With DFT-LDA, we obtain for bromine at the sulfur position (Br_S) (4-fold site) in covellite copper monosulfide (space group P6_3/mmc) (16.7% Br-doped) (remark: doubtful) a D(E) averaged from about 0.4 eV below to about 0.4 eV above E_F of 0.567 states/eV per atom.

With HSEsol, we obtain for ordered Hf0.75Ti0.25O2(001) surface (space group Immm) (10.0 Å thick) a calculated band gap of 3.12 eV.

Calculations on Ge substituting for B in CsBe2BO3F2 (space group R32) (1 in 4) with GGA-PBEsol (remark: doubtful: it includes the strain energy of another functional's geometry) yield an energy of substitution of 4.56 eV.

With WC, we obtain for rutile chromium dioxide(001) surface (space group P4_2/mnm) (4.4 Å thick) a max. atomic spin moment m_s of 3.426 Bohr magnetons.

Calculations on Ga2Al2P3As (space group Pm) with GGA-PBEsol yield a unit cell dimension a of 6.745 Å, a lattice constant b of 3.895 Å and a c-axis lattice parameter of 12.91 Å.

With r2SCAN+rVV10, we obtain for WMo3SeTe7 (space group P3m1) a unit cell dimension a of 3.510 Å and a c-axis lattice parameter of 28.11 Å.

With GGA-PBE, we obtain for iron at the ruthenium position (Fe_Ru) in TiNbRu2 (space group Fm-3m) (1 out of 16) an energy of substitution of 0.22 eV.

Calculations on KNaLa2Sn4O12 (space group Pmm2) with SevenNet-l3i5 (machine-learned potential) (remark: doubtful: the cell and its end members may not have kept one structure) yield a ΔE_mix vs. Amm2 KLaSn2O6 and Amm2 NaLaSn2O6 of -19.28 meV/atom.

Calculations on hafnium at the zirconium position (Hf_Zr) (next to 6 O) in Zr2O3Se (space group Pmm2) (1 out of 8) with GGA-PBE yield a unit cell dimension a of 3.987 Å, a lattice constant b of 7.242 Å, a c-axis lattice parameter of 7.593 Å, a mean distance between the dopant and its 6 nearest neighbours of 2.135 Å and a lattice volume change on a per-atom basis of -0.238 %.

With GGA-PBEsol, we obtain for Cu3Ti-type Cu3Sn(100) surface (6.4 Å thick) an average nearest-neighbor distance of 2.602 Å, a slab thickness between the outermost nuclei of 4.770 Å and a minimum nearest-neighbour distance of 2.521 Å.

Calculations on Ti2Si3C5 (space group R3m) with GGA-PBE (remark: doubtful: it includes the strain energy of another functional's geometry) yield a formation enthalpy of -0.14 eV atom⁻¹.

Calculations on Ca3AgAu2PSb2 (space group Pm) with WC (remark: doubtful: it includes the strain energy of another functional's geometry) yield a ΔE_mix vs. P-6 Ca3Ag3PSb2 and P-6 Ca3Au3PSb2 of -0.954 meV/atom.

With GGA-PBEsol, we obtain for a neutral missing silicon atom (V_Si) in willemite-II silicon nitride (28-site supercell) a calculated largest energy gap near the Fermi level of 3.282 eV and a calculated energy gap between occupied and unoccupied states of 0.000 eV. When undoped Si3N4 (amorphous) is measured, the band gap is 5.0 eV (approximate value).

With HSE06@PBE, we obtain for a 2D sheet of SnBeS2 (space group Cm) (layer number N = 1) a calculated smallest direct gap of 3.624 eV.

With GGA-PBE, we obtain for hexagonal zinc(II) selenide(11-20) surface (8.1 Å thick) an electron affinity (EA) of 3.80 eV. When ZnSe (F-43m) is measured, the electron affinity is 4.09 eV (approximate value).

With MS2, we obtain for the (11-20) face of LGSe (LiGaSe2) (space group R3m) (8.1 Å thick) (remark: doubtful: it includes the strain energy of another functional's geometry) a γ_surf of 0.26 J/m².